DFT results

| compound | system | functional | remark | result |
|---|---|---|---|---|
| aqueous [Si(C₂H₃O₂)₂(OH)₃]⁻ ion | trigonal bipyramidal, singlet, ligand bound by 2 carboxyl O; ligand, in any protonation state: acetate | B3LYP-D4/C-PCM with no outer waters | - | highest harmonic vibrational frequency 3818 cm-1 |
| a-Al₂O₃ between two Mo(110) contacts (6.2 extra O/nm²) | Al atom (bonded to 4 O at 1.77 to 1.82 Å; 2.1 Å from the defect's centre; 2.5 Å into the amorphous Al2O3 from the electrode's outer plane) at an O vacancy (3.9 Å into the amorphous Al2O3 from the electrode's outer plane) in a stack | r2SCAN ΔSCF | atoms' shifts narrowly missed their lab check; one small model of the interface; the stack has a lower, rebuilt form; includes a wider rearrangement of the stack; the oxide's binding energies are probably too high | binding energy of the aluminum 2p core level from the Fermi energy, calibrated using one experimental line 74.82 eV |
| amorphous InGaZnO4 of low density (4.75 g/cm³) | O atom (bonded to 1 In, 1 Ga and 2 Zn; 2.98 Å from the defect) at an O vacancy holding one H (charge -1; as H on metal; the missing O was bonded to 2 In and 1 Zn; nearest metals In at 1.4 Å, In at 2.4 Å, Zn at 2.6 Å, Ga at 3.1 Å and In at 3.7 Å) | HSE06 on r2SCAN geometries | such values missed their lab check; a learned potential made the glass; metals trap two of the electrons, and in HSE06 such forms are almost never as stable as charge +1 | C_Q(¹⁷O) 2.30 MHz |
| electron-induced heterolytic cleavage CBr₂I₂ → CBr₂I⁺ + I⁻ in the gas phase | - | r2SCAN-D4//ωB97X-D3(BJ) | not checked against measurements | 0 K thermochemical threshold energy 6.05 eV |
| a-TiO₂ slab with 4.1 surface OH per nm² | TiCl4 adsorbed, 1.46 nm² periodic slab model | transition-state theory on rev-vdW-DF2//r2SCAN+rVV10 | not checked against measurements; one patch of a glass that a learned potential made; the adsorbed molecule has a nearly broken bond | Arrhenius activation energy for molecular desorption (250 °C) 1.11 eV; log10 of the molecular desorption rate constant in s⁻¹ at 150 °C 4.4; log10 of the molecular desorption rate constant in s⁻¹ at 250 °C 7.0; log10 of the molecular desorption rate constant in s⁻¹ at 350 °C 8.7; log10 of the molecular desorption rate constant in s⁻¹ at 450 °C 9.9 |
| aqueous [As(C2H3O2)(OH)2] | trigonal pyramidal, singlet, ligand bound by 1 carboxyl O; ligand, in any protonation state: acetate | ωB97M-V/SMD//B3LYP-D4 with no outer waters | - | E(HOMO) -10.220 eV; lowest unoccupied MO energy (orbital may be spatially diffuse) 1.038 eV; ΔE_solv (continuum model) -67.7 kJ mol⁻¹; electric dipole moment 0.75 D |
| hydroxylated (101) surface of α-cristobalite SiO₂, 4.9 OH nm⁻², all single silanols | reaction O-SiMe2(NMe2)* + N2H4 → O-SiMe2(NHNH2)* + HNMe2 (co-reactant's ligand exchange; following O-H* + SiMe2(NMe2)2 → O-SiMe2(NMe2)* + HNMe2; the grafted Si is bonded to one O of the surface), 1.63 nm² simulation cell | ωB97M-V//r2SCAN+rVV10 with a CCSD(T) cluster correction | not checked against measurements | E_ads of the unreacted molecule (negative = bound) -0.80 eV; reaction energy from separated reactants to separated products 0.24 eV; ΔE_rxn from the separated reactants to the adsorbed products, prior to desorption -0.15 eV; desorption energy of the gas-phase product 0.40 eV |
| Al-Ta co-doped m-HfO₂ (P21/c), 6.25 cat% Al and 6.25 cat% Ta | zero external stress, random alloy modelled by one Hf₂₈Al₂Ta₂O₆₄ SQS | r2SCAN+rVV10 | not checked against measurements | mean optical dielectric constant 4.58 |
| amorphous Si3N4 with 4.3 NH2 and 4.3 NH per nm² | reaction [C2H3O2]* + Hf(OtBu)4 → OtBu* + [C2H3O2]Hf(OtBu)3 (Hf(OtBu)4 = tetrakis(tert-butoxo)hafnium) at a full inhibitor layer of acetic acid (bound by AcOH + NH2* → C2H3O2* + NH3; 4.3 per nm²), less one molecule per cell,, 1.16 nm² cell | rev-vdW-DF2//r2SCAN+rVV10 | not checked against measurements; an unconfirmed saddle; its edge-sharing tetrahedra may be unusually reactive; one patch of a glass that a learned potential made; the slab has a lower form | transition-state level, with the zero of energy at the separated reactants 2.20 eV |
| H-covered GaN(0001) | reaction GeH4(g) + H* → GeH3* + H2(g) (exchange with a surface group; the molecule's H atom bonds to the surface group's H atom, and the rest of the molecule stays on the surface) at a surface Ga atom, H on three top atoms in four, 1.05 nm² cell | rev-vdW-DF2//r2SCAN+rVV10 | not checked against measurements | surface reaction barrier from the adsorbed reactant, E_act 1.35 eV; ΔE‡ measured from the infinitely separated reactants 0.77 eV; backward barrier from the adsorbed products 1.40 eV |
| Co(C₁₀H₁₂N₂O₈)(H₂O)²⁻ ion in water solution | capped trigonal prismatic, quartet, ligand bound by 2 amine N and 4 carboxyl O; ligand, in any protonation state: ethylenediaminetetraacetate | ωB97M-V/SMD//B3LYP-D4 with no outer waters | - | Co partial atomic charge (IAO) 1.37 e; intrinsic atomic orbital charge on the ethylenediaminetetraacetate ligand -3.40 e; IAO charge on the water ligand 0.03 e; IAO charge on the most positive H 0.418 e; N_α − N_β on Co 2.76 |
| one Rh atom on free-standing monolayer 1T-ZrS2 with two S vacancies, one in each face and as close as they can be | at the transition state for passing through | r2SCAN+rVV10 | - | out-of-plane distance from the center plane of the sheet 0.72 Å; net atomic charge of Rh from Bader analysis -0.55 e; μ_Rh (Hirshfeld) 0.05 μB; total spin moment of the cell 1 μB; nearest-neighbour Rh–S distance 2.34 Å; nearest-neighbour Rh–Zr distance 2.53 Å |
| the reaction AlH(CH3)2Br* + TaBr4* → Ta(CH3)Br4* + AlH(CH3)Br* on Al-terminated Al3Ta(110) | - | RPBE//rev-vdW-DF2 | this method puts whole depositions too far uphill | ΔE_r (each adsorbed species calculated separately) 0.74 eV |
| amorphous In-Ga-Zn oxide (In:Ga:Zn = 1:4:1) | O vacancy holding two H (charge +1; as two H on metals; the missing O was bonded to 3 Ga and 1 Zn; nearest metals Ga at 1.8 Å, Ga at 2.0 Å, Ga at 2.4 Å, Zn at 2.5 Å and Ga at 3.5 Å) | HSE06 on r2SCAN geometries | not checked against measurements; a learned potential made the glass; the structure isn't a minimum in HSE06; this form is never the stable one in HSE06 | rms EPR linewidth ΔB_rms (whole pattern, In, Ga and H hyperfine structure) 19.9 mT; standard deviation of the full EPR spectrum due to In, Ga and H hyperfine splittings excluding the largest-contributing nucleus 1.6 mT; effective fraction of the ~170-atom cell over which the spin is delocalised (participation ratio) 0.025 |
| substitution equilibrium [Ce(H₂O)₈]³⁺ + Cl⁻ ⇄ [CeCl(H₂O)₇]²⁺ + H₂O in aqueous medium | - | LC-ωPBE-D3(BJ)/SMD//B3LYP-D4 with no outer waters | the same calculation in ωB97M-V/SMD missed its lab check; the method's mean absolute error on like measurements is 8.8 log units | common logarithm of the equilibrium binding constant at 25 °C 6.0 |
| BHCl₂(ads) → BCl₂(ads) + H(ads) on the Cu(111) surface | - | rev-vdW-DF2 | - | boron-hydrogen distance in the activated complex (bond being broken) 1.92 Å; magnitude of the imaginary frequency at the transition state in the rigid-slab approximation 737 cm-1; net adsorbate charge at the transition state from Bader analysis -0.39 e; ΔE_ZPE‡ for the forward reaction -0.12 eV |